Ag₃TaSe₂Te₂ in Cmm2, #35, neutral Ta vacancy defect, 32-atom supercell / r2SCAN meta-GGA (remark: doubtful: the moment doesn't fit the electron count, so bands are partly filled on this k-mesh) / calculated widest gap near the Fermi level 1.156 eV / calculated gap between filled and empty levels 0.000 eV
gold nickel antimonide (AuNiSb) in F4̄3m, #216, neutral Sb vacancy defect, 24-atom supercell, elemental reference states / GGA-PBEsol / formation energy 2.7 eV
Fe-Co-Ga compound Fe₄CoGa in P4/mmm, #123, Sn atom occupying a Ga lattice site, 1 out of 4 / r2SCAN meta-GGA / lattice constant a 2.982 Å / lattice constant c 8.242 Å / mean distance from the doped site to its 14 nearest neighbours 2.734 Å / change in volume per atom 2.378 %
Ta-Pd compound Ta₃Pd in Pm3̄n, #223, neutral C at an interstitial site, 32-site supercell, μ_Pd at the Pd-rich limit / GGA-PBEsol / formation energy 1.4 eV